DFT results

Calculations on cubic Laves phase LaAl2 (Fd-3m) with r²SCAN yield an interband contribution to ε_2 at 0.5 eV of 71, an interband contribution to ε_2 at 0.75 eV of 68, an interband contribution to ε_2 at 1 eV of 48, an interband contribution to ε_2 at 1.25 eV of 41, an interband contribution to ε_2 at 1.5 eV of 35 and an interband contribution to ε_2 at 2 eV of 24.

Calculations on La4BiSb2Te (P2/m, #10) with r2SCAN+rVV10 yield a Re(ε) at 633 nm of 10 and an imaginary part of the dielectric function at 633 nm of 8.7.

Calculations on TbPo (Fm-3m, #225) with r2SCAN+rVV10 yield a bulk modulus B of 62 GPa.

With r²SCAN, we obtain for MoFeSi (F-43m, #216) a Fermi-level DOS projected onto Mo 4d orbitals (per eV per Mo atom) of 0.023, a Fermi-level DOS projected onto Fe 3d orbitals (per eV per Fe atom) of 0.070 and a Fermi-level DOS projected onto Si 3p orbitals (per eV per Si atom) of 0.010.

Calculations on Zr3Ni8Al (R3m, #160) with r²SCAN yield an avg. Bader charge (Zr) of 1.50 e, an avg. Bader charge (Ni) of -0.67 e and an avg. Bader charge (Al) of 0.84 e.

With r2SCAN+U+rVV10, we obtain for HgFeBr4 (P-42c) a Fe-site V_zz of 19.9 ×10²¹ V/m², an EFG asymmetry parameter η at the Fe site of 0.52, a Br-site V_zz of -25.8 ×10²¹ V/m², an EFG asymmetry parameter η at the Br site of 0.89, a Br NQCC (absolute value) of 193 MHz and a highest nuclear quadrupole resonance frequency of bromine of 108 MHz.

With r²SCAN, we obtain for Co5CuAl6 (Cmmm) a Co 3d electron count per atom (filled states) of 8.1, a band center ε_3d − E_F of occupied Co states of -2.15 eV, a Cu 3d electron count per atom (filled states) of 9.7, a band center ε_3d − E_F of occupied Cu states of -4.40 eV, an Al 3p electron count per atom (filled states) of 2.4 and a band center ε_3p − E_F of occupied Al states of -4.50 eV.

With r2SCAN+rVV10, we obtain for Rb3Sc3HfSe8 (R-3m) a formation energy relative to the convex hull of 2 meV/atom, a cohesive energy of 4.72 eV per atom, a mass density of 4.69 g/cm³ and a formation enthalpy with spin-orbit coupling of -1.820 eV per atom.

Calculations on La2Zn3Ga4Al (P-4m2, #115) with r²SCAN yield a color coordinate L* of 81, an a* of 0.00, a CIE 1976 b* coordinate of 1 and a chroma in the CIE L*a*b* colour space of 1.

With r²SCAN, we obtain for Ni3Cu2 (R-3m, #166) an E_form of 0.04 eV per atom.

With r²SCAN, we obtain for KSmF4 (Pnma, #62) a modulus of rigidity of 33.2 GPa, a modulus of elasticity of 85.8 GPa, a transverse contraction ratio of 0.29, a mass density of 5.05 g/cm³, a K of 67.8 GPa and an A_U of 0.29.

With HSE, we obtain for K2FeO3 (C2/c, #15) a calculated direct band gap of 2.25 eV.